At the r2SCAN meta-GGA level, SrCaSbF2 [I4mm] shows a volume-normalised absorption cross-section of a small spherical particle in water over 400–700 nm of 38 μm²/μm³ and a volume-normalised absorption cross-section of a small spherical particle in water over 700–1350 nm of 2.8 μm²/μm³.